DFT results

Formula, Symmetry, Case, Method, Remark, Substitution energy E_sub [eV]
PdAu2In, No. 119, "Zn dopant on an In site, 1 in 8", hybrid DFT (HSE06), -, 0.18
In2Ga5P2As5, No. 1, "Al dopant on an In site (next to 4 As), 1 in 4", hybrid DFT (HSE06), doubtful: it includes the strain energy of another functional's geometry, -0.63